DFT results

## amorphous Ga-Zn oxide (Ga:Zn = 5:1), Ga atom (with a share of the trapped electrons; neighbours O at 1.86, 1.93 and 1.94 Å; nearest metal Ga at 2.51 Å; 2.6 Å from the defect) at interstitial H (charge -1; as a hydroxyl; nearest metals Zn at 2.5 Å, Ga at 2.5 Å, Ga at 2.5 Å, Ga at 2.6 Å and Ga at 2.8 Å)
LAK on r2SCAN geometries results
remark: such values missed their lab check; a learned potential made the glass; metals trap two of the electrons; includes a lasting rearrangement of the glass; the sign means little, as η is near 1
quadrupole coupling C_Q of ⁷¹Ga: -21.9 MHz
field-gradient asymmetry η: 0.88